Formula, Symmetry, Theory, Colour CIELAB (L*), Colour CIELAB (a*), Colour CIELAB (b*), Colour CIELAB (C*)
Ti3P-type Nb3Si, "P42/n, No. 86", r2SCAN, 80, 1, 2, 2
Y5IrSe4, "I4/mmm, No. 139", r2SCAN, 55, 11, -11, 16
Zr3Al5, "I4/mmm, No. 139", r2SCAN, 80, 1, 3, 3
BaZn6Ga12, "R-3m, No. 166", r2SCAN, 93, 0.00, 2, 2
ScNi2Al2, "P4/nmm, No. 129", r2SCAN, 76, -1, 0.00, 1
LaCoNi2, "R3m, No. 160", r2SCAN, 80, 1, 2, 3
SrZrSb2, "R3m, No. 160", r2SCAN+rVV10, 64, 1, -7, 7
Ca2In8Ga, "P4/mmm, No. 123", r2SCAN, 90, 1, -1, 2
La8P3Se5, R-3m, r2SCAN+rVV10, 47, -10, -16, 19
Sr3MgPt3, "Cmcm, No. 63", r2SCAN, 70, 7, 9, 11
La8GaAl2, "C2/m, No. 12", r2SCAN, 84, 1, -1, 2
LaIr4B4, "P42/n, No. 86", r2SCAN, 74, -1, 3, 3